Q: What does rSCAN give for Ba2SrCl6 in P-62m?
A: The electron band mass is 0.57 m₀.